Calculated properties

r2SCAN with semicore states gives an O atom (bonded to 1 In and 2 Zn at 1.89 to 2.04 Å) in amorphous In-Ga-Zn-O (In:Ga:Zn = 1:3:2) (non-defective cell, melt-quench realization 8) (remark: such values missed their lab check; a learned potential made the glass) a ¹⁷O quadrupolar coupling constant C_Q of 5.56 MHz. binary-encounter-Bethe (BEB) theory on G0W0 levels//ωB97X-D3(BJ) predicts that gaseous TeBr(NH2) (name: amidobromotellurium) (remark: this method missed its lab check) has a maximum total electron ionization cross section σ_max of 12.7 Å². DD-PBE0 on r2SCAN geometries predicts that one extra Ir atom in organosilicate glass (SiCOH) with a 1:1 methyl:Si ratio (q = 0 e, averaged over the simulation cells) (remark: not checked against measurements; the glass is a bond-switching model; a saddle is unconfirmed) has a migration barrier over 10 Å from the lowest-energy site of 2.28 eV. r2SCAN predicts that an O atom (bonded to 3 In; 3.97 Å from the defect) at an O vacancy with one H 2.5 Å away (charge -1; as H on metal; the missing O was bonded to 1 In and 2 Zn; the metals nearest to the vacant site are Zn at 1.2 Å, In at 1.9 Å, Zn at 2.8 Å, Ga at 3.1 Å and Ga at 3.4 Å) in low-density a-InGaZnO4 (ρ = 5.24 g/cm³) (remark: such values missed their lab check; a learned potential made the glass; metals trap two of the electrons, and in HSE06 such forms are almost never as stable as charge +1) has a ¹⁷O quadrupolar coupling constant C_Q of 4.31 MHz and a η_Q of 0.37. r2SCAN gives an O atom (neighbours Ga at 1.86 Å (which has 4 O), In at 2.02 Å (4 O), In at 2.34 Å (5 O); 1.7 Å from the defect) at an O vacancy (charge +2; the missing O was bonded to 2 In and 1 Ga; nearest metals In at 1.6 Å, Ga at 2.6 Å, In at 2.6 Å, Ga at 3.1 Å and Ga at 3.6 Å) in amorphous indium gallium oxide with an atomic In:Ga ratio of 1:2 (remark: such values missed their lab check; a learned potential made the glass; includes a lasting rearrangement of the glass) a ¹⁷O quadrupolar coupling constant C_Q of 7.22 MHz and a η_Q of 0.23. TASK gives interstitial H near the interface of amorphous Al2O3 on amorphous Si3N4 (2.3 Å into the amorphous Si3N4 from interface 2, bonded to 1 N at charge +1, bonded to 1 Si at charge -1) (remark: one site in one model; shallow levels aren't counted) a stable charge state at the a-Si3N4 VBM of 1 e and a stable charge state at the CBM of amorphous Si3N4 of -1 e. HSE06 ΔSCF on r2SCAN+rVV10 geometries gives an N atom (in C4H11N2Zr; bonded to 2 C and Zr, and to Zr of the surface) of the adsorbed product of the step O-Zr(NMe2)3* → O-Zr(NMe2)(NMeCH2)* + HNMe2 (earlier: Zr(NMe2)4 binds at O-H and loses NMe2 as HNMe2) on hydroxylated monoclinic ZrO2(-111) surface (4.5 bridging OH/nm²) (surface coverage 0.75 nm⁻²) (remark: its lab check passed, but had no case like this; the product may have lower forms) an E_B(N 1s) (adsorbate-free surface E_vac = 0, calibrated to one experimental line) of 402.69 eV. harmonic transition-state theory on RPBE//rev-vdW-DF2 gives the bond scission of adsorbed CHCHCCHCH that gives CHCHCCHC* and H* on rhodium (100) a decadic logarithm of the forward rate coefficient in s⁻¹ at 200 °C of 3.4, a decadic logarithm of the forward rate coefficient in s⁻¹ at 300 °C of 5.2, a decadic logarithm of the forward rate coefficient in s⁻¹ at 400 °C of 6.4 and a log10(k_rev/s⁻¹) at 300 °C, per site at unit coverages of 7.5. r2SCAN+rVV10 predicts that a shorted capacitor of wurtzite Al0.67Sc0.33N (0001) between Mo(110) electrodes (8 cation planes thick, ordered alloy with zigzag chains of the rarer cation, bcc Mo strained to fit the film, abrupt single-domain model, with 1/3 N removed and 1/3 O added for each outermost cation at its top interface, at the bottom electrode) (remark: this method missed its lab check; includes any change in the interface's bonding) has an n-type Schottky barrier for P away from the electrode relative to P toward it of -0.42 eV and a λ_eff of -0.017 Å. G0W0@ωB97X-D3(BJ)//ωB97X-D3(BJ) predicts that gaseous SiH3(nPr) (name: propylsilane) (remark: not checked against measurements) has a negative of the energy of occupied level 11 relative to vacuum, counted from the highest, degenerate levels grouped of 22.3 eV and a negative of the energy of occupied level 12 relative to vacuum, counted from the highest, degenerate levels grouped of 25.0 eV. r2SCAN predicts that an O vacancy with added NH near the interface of HfO2 on Si(001) (0.3 Å into the amorphous HfO2 from interface 1, the upper (001) face of Si against HfO2) (remark: one site in one model; one charge is only metastable; the passivant doesn't stay bonded at the defect; its rebonding leaves an atom further out short of a bond; the same calculation in HSE06 missed its lab check) has a trap energy E_T − E_V for the 0/-1 transition, referenced to the Si valence band of 2.19 eV. HSE06+rVV10 on r2SCAN+rVV10 geometries predicts that Zn adatom on free-standing 1L 1H-WSe2 with a WSe6 nanopore (one W and all six Se bonded to it absent) (remark: the same calculation in r2SCAN+rVV10 missed its lab check; the empty opening is metastable) has an adsorption energy at the most stable site, relative to the isolated atom (positive = bound) of 3.51 eV and a ΔE_min (ref. adatom on pristine sheet) of -3.29 eV. r2SCAN gives interstitial Ni atom at an edge-type threading dislocation (a-type) in hexagonal GaN (P63mc) (Burgers vector 1/3⟨11-20⟩, line along [0001], glide plane (1-100), core structure: 8 ring, one defect per 10.4 Å of line) (remark: an electronic state is unsure) a nearest-neighbor distance of Ni in bulk, q = +1 of 1.84 Å, a q_Löwdin(Ni), bulk, defect charge +1 of 0.88 e and a Hirshfeld-projected atomic moment of nickel in the bulk for defect charge +1 of 0.73 Bohr magnetons. rev-vdW-DF2 predicts that an ordered monolayer of the amine C8H19N (R-NH2 → RNH2*, R = octyl) on Ti(0001) (clean surface) (grafting density 3.85 molecules/nm², 2 per simulation cell) (remark: this kind of calculation missed its lab check; r2SCAN+rVV10's magnetism here may be an artefact; without spin, though the layer may be magnetic) has a monolayer height, measured from the uncoated surface's highest atom to the molecules' highest atom with H omitted of 9.2 Å. r2SCAN predicts that silver at the coincidence-lattice interface between the (111) face of Cu and the (110) face of Mo (areal solute density 1/1.11 nm⁻², commensurate 10:8 surface cells, θ = 5.3°, ε(Mo) = 0.3%, -1.7%) (remark: this method missed its lab check; an idealized interface, with no sites tried inside the Mo; the conductor would break within itself first) has a free-surface minus interface segregation energy per solute atom (Rice-Wang, negative = embrittling), with the solute on the Cu fracture surface of -0.52 eV and an areal change in interface separation energy caused by the solute, solute left on the Cu surface of -0.08 J/m2. r2SCAN gives a Ge DB backed by three Ge atoms near the Ge(001)/SiO2 interface (1.1 Å into the Ge from interface 2, total charge 0, reaction: Ge• + H2O → Ge-OH + H) (remark: one path at one site in one model; the released atom ends up bonded, not free; a higher saddle may be missing; not checked against measurements) an apparent activation energy relative to the separated neutral dangling bond and gas-phase H2O of 1.26 eV. HSE06 predicts that a defect pair of F incorporated on the O sublattice and an O vacancy in cubic Y2O3 (Ia-3) (charge 0, spin 1/2, about C1 symmetry, nucleus: Y with 5 O at 2.21 to 2.36 Å, 3.88 Å from the atom with the most spin) (remark: hardly checked against measurements for such a metal; the orbital term is left out, and may be large; the isotropic part lacks core polarization) has a ⁸⁹Y principal hyperfine coupling constant (smallest in magnitude) of 6.20 MHz, a ⁸⁹Y hyperfine A-tensor eigenvalue of second-largest magnitude of 14.0 MHz and an yttrium-89 principal hyperfine coupling of greatest magnitude of 16.0 MHz. ωB97M-V/SMD//B3LYP-D4 predicts that the first transition state in the aqueous cleavage of the Si-B bond of SiH2(OH)-BH3⁻ (a cluster model of boron-doped silicon) by OH⁻ with N(CH3)4⁺ (3 further explicit waters, etchant at 1 mol/L, its parts already together, direct path with no adduct; at this point: H transfer) has a Si(central)–B(leaving) Wiberg index of 0.86, an intrinsic atomic orbital partial charge on the central silicon atom of 1.01 e and an intrinsic atomic orbital (IAO) charge of the departing boron of -0.64 e. RPBE predicts that interstitial H at the Σ5 (210)[001] symmetric tilt grain boundary in rock-salt TiN (1 solute atom per 0.80 nm²) (remark: not checked against measurements) has a segregation energy of the most favorable segregation site, with respect to an interstitial site in bulk TiN (negative for binding) of -2.50 eV. transition-state theory on RPBE with PBEsol's prefactor gives a Ga adatom on Pd(100) (remark: the same calculation in r2SCAN+rVV10 missed its lab check on barriers; the slab's magnetism may be an artefact; the prefactor is assumed, and may be tenfold off) a single-path rate of place exchange between adatom and surface atom at 25 °C of 640 s⁻¹, a single-path rate of place exchange between adatom and surface atom at 100 °C of 64000 s⁻¹, a single-path rate of place exchange between adatom and surface atom at 250 °C of 1.2e+07 s⁻¹ and a single-path rate of place exchange between adatom and surface atom at 400 °C of 2.2e+08 s⁻¹. HSE06 predicts that a defect pair of Sr incorporated on the Hf sublattice and Sr incorporated on the Hf sublattice in o-HfO2 (Pca21) (q = -1, S = 1/2, approximately C1 symmetry) (remark: the electron may be partly the host's own) has an integrated spin density summed over all Hf sites of -0.02 electrons, an integrated spin density summed over all O sites of 0.99 electrons and an integrated spin density summed over all Sr sites of 0.02 electrons. HSE06 predicts that the W interstitial in cubic La2O3 (remark: a lower state may be missing; a charge may not be stable; this method missed its lab check on levels) has a zero-phonon transition energy for electron capture by the q = +5 defect of 2.53 eV, a relaxation energy for electron capture in charge state +5 of 1.04 eV, a mean phonon energy ħω for electron capture at q = +5 of 62 meV, a lower-bound estimate of the Huang–Rhys parameter S for electron trapping in charge state +5 of 16.8, a classical energy barrier to non-radiative electron capture by the defect in charge state +5 of 0.53 eV and an emission maximum assuming radiative electron capture by a center of charge +5 of 1.48 eV. r2SCAN ΔSCF on r2SCAN+rVV10 geometries predicts that a B atom (in B2H6; bonded to 3 H, and to N of the surface) of reacted B2H6 (rearranged) on bare AlN(10-10) (coverage 1.08 per nm²) (remark: not checked against measurements; other products may be lower) has a B 1s core-level shift (CLS) from the line of B with bonds to 4 H and to B in gas-phase B2H6 of -1.91 eV, an initial-state B 1s binding energy shift with respect to B bound to 4 H and another B in gaseous B2H6 of 0.13 eV and a core-hole screening contribution to the B 1s binding energy shift with respect to B bound to 4 H and another B in gaseous B2H6 of -2.04 eV. HSE06 ΔSCF gives an O atom (bonded to 1 W at 1.82 Å, 1 Ga at 1.94 Å and 1 In at 2.40 Å; bonded to the added W; 2.5 Å into the amorphous InGaZnO4 from the interface) at W on Ga's site with added F (charge +2; at the interface) in a stack of a-Al2O3 on a-InGaZnO4 (remark: atoms' shifts narrowly missed their lab check; one small model of the interface; includes a wider rearrangement of the stack; atoms move off their sites) an E_B − ⟨E_B⟩ for O 1s (average taken inside the amorphous InGaZnO4 without the defect) of 1.94 eV.